{"formula": "CaPtSn2Si", "sg": "I4mm", "xc": "HISS", "electronic DOS in a window of about ±0.2 eV centered on the Fermi energy [states/eV per atom]": 0.179}
{"formula": "Na2Hf2O5", "sg": "#12", "xc": "hybrid DFT (HSE06)", "calculated band-gap energy [eV]": 5.07}
{"formula": "ordered MgSe0.5Te0.5", "sg": "#166", "xc": "WC", "lowest zone-center optical phonon frequency (negative if imaginary) [cm-1]": 75.86}
{"formula": "PdNi2Ga", "sg": "#123", "xc": "mBEEF", "V/N [Å³ per atom]": 12.2}
{"formula": "MgAg2SiS4", "sg": "I-4", "xc": "WC", "formation energy from the elements [eV atom⁻¹]": -0.67}
{"formula": "Ca2LaNbO6", "sg": "I4/m", "xc": "DFT (r2SCAN)", "remark": "doubtful", "hole eff. mass (directional harmonic avg.) [m₀]": 1.619}
{"formula": "Ge2Sn5C", "sg": "#25", "xc": "hybrid DFT (HSE06)", "calculated band-gap energy [eV]": 0.00}
{"formula": "Co2N", "sg": "#58", "case": "applied [010]–[100] shear of +3.6%", "xc": "DFT-LDA", "calculated band-gap energy [eV]": 0.00}